DFT results

crystal	case	theory	remark	d(Ru–Br) of the new bond in the product [angstrom]
bare (110) facet of RuO₂	etch step *Ru + *OH + HBr(g) → *Ru-Br + H2O(g) (HBr turning OH into H2O; once the site has reacted with 1 HBr), cell area 1.18 nm²	r2SCAN+rVV10	r2SCAN+rVV10's magnetism here may be an artefact	2.43